{"formula": "m-hafnia", "case": "Tc substituting for Hf, overall spin moment 2 μB when the defect charge is -1, 1 μB when it is -2", "xc": "DD-r2SCAN", "ΔQ (-1/-2) [amu^½ Å]": 1.65, "largest single-atom relaxation between charge states -1 and -2 [Å]": 0.12}